Simulation summary

Formula  Symmetry  Case  Theory  Remark  Formation enthalpy [eV]
Br2Li5N  Immm  Br_{i}^{0} center, vs. pure elements, 40 atoms/cell  HSE  doubtful: it includes the strain energy of another functional's geometry  0.36
BiCu3O4  Pm-3n  v_{Bi}^{0} center, vs. pure elements, 32 atoms/cell  HSE  doubtful: it includes the strain energy of another functional's geometry  2.89
Rh2RuTa  P4/mmm  Rh_{Ta}^{0} center, vs. pure elements, 32 atoms/cell  GGA-PBEsol  -  2.63
PtRhScY  P4mm  Sc_{Y}^{0} center, vs. pure elements, 32 atoms/cell  r²SCAN  -  -0.11
Ga2TeS  Cm  neutral Ga vacancy (site 1 of 6), 36-atom cell, from the pure elements  HSE06+D3(BJ)  doubtful: it includes the strain energy of another functional's geometry  3.09
BaNaO7ScSi2  P2_1/m  v_{O}^{0} center (site 2 of 5), vs. pure elements, 24 atoms/cell  WC  doubtful: it includes the strain energy of another functional's geometry  5.74
Mo6Ta5W  Immm  v_{Mo}^{0} center (next to 7 Ta and 1 W), vs. pure elements, 24 atoms/cell  HSE  doubtful: it includes the strain energy of another functional's geometry  4.04
Al3Cu2NiY3  P31m  Cu_{i}^{0} center, vs. pure elements, 27 atoms/cell  r²SCAN  -  1.46
Mo7V  R-3m  neutral vanadium antisite on the Mo site (site 2 of 3), 32-atom cell, V-rich growth conditions  vdW-DF2  doubtful: it includes the strain energy of another functional's geometry  -0.62
Cd4HgZnTe6  R3  neutral Te interstitial, 24-atom cell, from the pure elements  r²SCAN  -  1.68
rubidium hexaiodopalladate(IV)  I4/m  v_{I}^{0} center (5-fold site), vs. pure elements, 36 atoms/cell  GGA-PBEsol  -  1.01
Pd2Si  P4/nmm  neutral Pd vacancy (9-fold site), 24-atom cell, Si-rich  GGA-PBEsol  -  1.02
BiN2STi4  P-6m2  v_{Ti}^{0} center (site 2 of 2), vs. pure elements, 32 atoms/cell  PET-OMat-S (machine-learned potential)  -  1.54
Sc2InN  Cmcm  neutral N vacancy, 32-atom cell, from the pure elements  MS-PBEl  doubtful: it includes the strain energy of another functional's geometry  4.02
dinickel boride  Fm-3m  v_{B}^{0} center, 24-atom cell, B-rich growth conditions  PET-OMAD-S (machine-learned potential)  -  2.63
Cu4Al3  R-3  neutral Al-on-Cu antisite (next to 6 Al and 8 Cu), 28-atom cell, Cu-rich  revTPSS  doubtful: it includes the strain energy of another functional's geometry  1.10
Mo12PtSi3  Pmmm  v_{Mo}^{0} center (site 5 of 5), vs. pure elements, 32 atoms/cell  SOGGA11  doubtful: it includes the strain energy of another functional's geometry  2.14
MgS2Te2Zn3  Pm  v_{Zn}^{0} center (site 2 of 3), vs. pure elements, 32 atoms/cell  rMS-RPBEl  doubtful: it includes the strain energy of another functional's geometry  2.29
InNbV4  F-43m  neutral vanadium antisite on the In site, vs. pure elements, 24 atoms/cell  MACE-MPA-0 (machine-learned potential)  -  -0.02
Ru3Te8  R-3  O_{i}^{0} center, 33-atom cell, Ru-rich growth conditions  HSE  doubtful: it includes the strain energy of another functional's geometry  -0.72
potassium magnesium trichloride  P4/mbm  v_{Cl}^{0} center (2-fold site), vs. pure elements, 40 atoms/cell  HSE  doubtful: it includes the strain energy of another functional's geometry  4.56
ordered In0.875Al0.125As  Pmm2  Al_{In}^{0} center (site 2 of 5), vs. pure elements, 32 atoms/cell  r²SCAN  -  -0.38
Ga7PAs6  R3m  neutral Ga vacancy (site 7 of 7), 42-atom cell, from the pure elements  DFT-LDA  doubtful: it includes the strain energy of another functional's geometry  3.29
In2Ga6P3As5  P1  neutral In-on-Ga antisite (site 3 of 6), 32-atom cell, from the pure elements  GGA-PBEsol  -  0.44
PdNiCuIn2  P3m1  neutral Ni vacancy, 30-atom cell, from the pure elements  r2SCAN-L  doubtful: it includes the strain energy of another functional's geometry  -0.14
Cd7SnS2Se6  P1  neutral Cd vacancy (site 5 of 7), 32-atom cell, from the pure elements  r²SCAN  -  1.46
K3Cu2F7  I4/mmm  neutral K vacancy (12-fold site), 24-atom cell, from the pure elements  SevenNet-0 (machine-learned potential)  -  4.58
AsC2SbZr4  P-6m2  v_{Zr}^{0} center (site 2 of 2), vs. pure elements, 32 atoms/cell  SevenNet-0 (machine-learned potential)  -  3.80
GeLa2Ni4Si3  P-4m2  v_{Si}^{0} center (5-fold site), vs. pure elements, 30 atoms/cell  r²SCAN  -  2.77
Al4PAs3  Pm  neutral Al vacancy (site 3 of 4), 32-atom cell, from the pure elements  r²SCAN  -  4.75
Al5Co  P3m1  v_{Al}^{0} center (site 2 of 10), 48-atom cell, Co-rich growth conditions  GGA-PBEsol  -  1.81
WMoSe3Te  P-6m2  neutral Se vacancy (site 1 of 3), 48-atom cell, from the pure elements  vdW-DF2  doubtful: it includes the strain energy of another functional's geometry  2.17